DFT results

TASK gives N on O's site near the interface of amorphous HfO2 on amorphous InGaZn4O7 (6.5 Å into the amorphous InGaZn4O7 from interface 2, at a site bonded to 1 Ga + 1 In + 2 Zn) (remark: one site in one model; one charge is only metastable; the glass itself may hold the carrier; includes a wider rearrangement of the stack; not converged with the cell's size; the same calculation in HSE06 missed its lab check) a transition level above valence band of amorphous InGaZn4O7 (+1/0) of -0.05 eV.